DFT results

* hexagonal Mn12Mg2P7 in #174: r2SCAN Mn 3d orbital occupancy per atom 5.8, manganese 3d band centre (filled states only, Fermi level at zero) -2.74 eV, P 3p orbital occupancy per atom 4.1, phosphorus 3p band centre (filled states only, Fermi level at zero) -5.04 eV
* cubic InRuLa4 in #216: r2SCAN In 5s orbital occupancy per atom 1.2, indium 5s band centre (filled states only, Fermi level at zero) -5.42 eV, In 5p orbital occupancy per atom 2.1, indium 5p band centre (filled states only, Fermi level at zero) -1.83 eV
* rhombohedral AgCs4Sb2Cl12 in #166: r2SCAN+rVV10 Sb 5p orbital occupancy per atom 2.0, Cl 3p orbital occupancy per atom 5.5, chlorine 3p band centre (filled states only, Fermi level at zero) -3.07 eV
* rhombohedral In4CuPt2 in #166: r2SCAN In 5p orbital occupancy per atom 1.9, indium 5p band centre (filled states only, Fermi level at zero) -3.50 eV